First-principles data

Formula & System & Theory & Remark & Result \\
\hline
gas-phase reaction between MoO$_2$Br$_2$ and HCHO yielding the addition product Mo(HCOO)(OH)Br$_2$ & - & PW6B95-D3(BJ)//ωB97X-D3(BJ) & not checked against measurements & enthalpy change from the isolated reactants to the transition state of step 1 of 2 on the S = 1 surface at 298 K 214.9 kJ/mol \\
NbBr$_5$ + N$_2$H$_4$ → Nb(NH$_2$NH)Br$_4$ + HBr (gas-phase protonolysis) & - & PW6B95-D3(BJ)//ωB97X-D3(BJ) & the same calculation in ωB97M-V missed its lab check on activation energies & relative enthalpy ΔH of the singlet TS in step 2 of 2 at 298 K (separated reactants as zero) -41.4 kJ/mol \\
gas-phase oxidative addition MoCp(CO)(NO) + H2 → MoH2Cp(CO)(NO) & - & r2SCAN-D4//ωB97X-D3(BJ) (ωB97X-V for some structures) & the same calculation in ωB97M-V missed its lab check on activation energies & transition-state enthalpy at 298 K (relative to the separated reactants, quintet path, step 2 of 2) 194.4 kJ/mol \\
the gas-phase reaction Hf(CH3O)3Cp + HOSiH2OSiH2OH → Hf(OSiH2OSiH2OH)(CH3O)3 + CpH & path: direct proton transfer from the second OH; second reactant: a molecular model of a pair of neighbouring silanols; surface modeled: silica & r2SCAN-D4//ωB97X-D3(BJ) & not checked against measurements & relative enthalpy ΔH of the singlet TS in step 2 of 2 at 298 K (separated reactants as zero) -21.3 kJ/mol \\
the gas-phase reaction SiCl(CH3)3 + Si(OCH3)(OSiH3)3 → Si(CH3)3(OSi(OSiH3)3) + CH3Cl & second reactant: a molecular model of a methoxy group; surface modeled: silica & PBE0-D3(BJ)//ωB97X-D3(BJ) & not checked against measurements; one step's saddle wasn't found in DFT & relative enthalpy ΔH of the singlet TS in step 2 of 2 at 298 K (separated reactants as zero) 229.5 kJ/mol \\
the gas-phase oxidative addition WCp2 + SiH4 → WH(SiH3)Cp2 & - & r2SCAN-D4//ωB97X-D3(BJ) & the same calculation in ωB97M-V missed its lab check on activation energies; part of the path wasn't followed, so the barrier may be higher; strong spin-orbit coupling is left out & transition-state enthalpy at 298 K (relative to the separated reactants, triplet path) 33.8 kJ/mol \\
the gas-phase reaction Si(CH3)3(N(CH3)2) + Si(NH2)4 → Si(CH3)3(NH2) + Si(NH2)3(N(CH3)2) & second reactant: a molecular model of an amino group; surface modeled: silicon nitride & PBE0-D3(BJ)//ωB97X-D3(BJ) & not checked against measurements & relative enthalpy ΔH of the singlet TS in step 2 of 2 at 298 K (separated reactants as zero) 101.8 kJ/mol \\
the gas-phase oxidative addition NbCp(CO)3 + SiH4 → NbH(SiH3)Cp(CO)3 & - & PW6B95-D3(BJ)//ωB97X-D3(BJ) & the same calculation in ωB97M-V missed its lab check on activation energies & relative enthalpy ΔH of the singlet TS in step 2 of 2 at 298 K (separated reactants as zero) -81.3 kJ/mol \\
the gas-phase ligand exchange Ni(EtCp)2 + AlH3 → NiH(EtCp) + AlH2(EtCp) & - & ωB97M-V//ωB97X-D3(BJ) & not checked against measurements & enthalpy change from the isolated reactants to the transition state of step 1 of 2 on the S = 1 surface at 298 K -9.0 kJ/mol \\
ligand-exchange pathway from BBr$_3$ + BH$_3$ to BHBr$_2$ + BH$_2$Br in the gas phase & - & ωB97M-V//ωB97X-D3(BJ) & not checked against measurements & relative enthalpy ΔH of the singlet TS in step 2 of 2 at 298 K (separated reactants as zero) -24.0 kJ/mol \\
the gas-phase ligand exchange BCl3 + BH3 → BHCl2 + BH2Cl & - & PW6B95-D3(BJ)//ωB97X-D3(BJ) & not checked against measurements & relative enthalpy ΔH of the singlet TS in step 2 of 2 at 298 K (separated reactants as zero) -22.8 kJ/mol \\
the gas-phase ligand exchange RhCl(CO)2 + SiH2Cl2 → RhH(CO)2 + SiHCl3 & - & PW6B95-D3(BJ)//ωB97X-D3(BJ) & not checked against measurements & relative enthalpy ΔH of the singlet TS in step 2 of 2 at 298 K (separated reactants as zero) -53.7 kJ/mol \\
ligand-exchange pathway from Al(C$_2$H$_5$)$_3$ + AlH$_3$ to AlH(C$_2$H$_5$)$_2$ + AlH$_2$(C$_2$H$_5$) in the gas phase & - & ωB97M-V//ωB97X-D3(BJ) & not checked against measurements & relative enthalpy ΔH of the singlet TS in step 2 of 2 at 298 K (separated reactants as zero) -62.1 kJ/mol \\
gas-phase reaction Hf(CH3O)(MeCp)2(CH3) + Si(NH2)4 → Hf(MeCp)2(CH3)(NH2) + Si(NH2)3(OCH3) & second reactant: a molecular model of an amino group; surface modeled: silicon nitride & PW6B95-D3(BJ)//ωB97X-D3(BJ) & not checked against measurements & relative enthalpy ΔH of the singlet TS in step 2 of 2 at 298 K (separated reactants as zero) 31.1 kJ/mol \\
vapor-phase conversion of RhCl(PF3) into RhH(SiHCl2)Cl(PF3) via SiH2Cl2 oxidative addition & - & r2SCAN-D4//ωB97X-D3(BJ) & the same calculation in ωB97M-V missed its lab check on activation energies; a lower saddle may exist; one step's saddle wasn't found in DFT & enthalpy change from the isolated reactants to the transition state of step 2 of 2 on the S = 1 surface at 298 K -17.6 kJ/mol \\
gas-phase ligand exchange Ni(CH2CHCH2)Cp + AlCl3 → NiCpCl + Al(CH2CHCH2)Cl2 & - & PW6B95-D3(BJ)//ωB97X-D3(BJ) & not checked against measurements; spin-contaminated & relative enthalpy ΔH of the singlet TS in step 1 of 2 at 298 K (separated reactants as zero) -42.9 kJ/mol \\